Al$_{2}$Sn$_{2}$Si$_{2}$O$_{11}$ in P$\bar{1}$ was studied in SevenNet-0+D3(BJ) (machine-learned potential) (remark: doubtful: the cell and its end members may not have kept one structure), where its mixing enthalpy with respect to P$\bar{1}$ Al$_{2}$Si$_{4}$O$_{11}$ and P$\bar{1}$ Al$_{2}$Sn$_{4}$O$_{11}$ equals 124.6 meV per atom.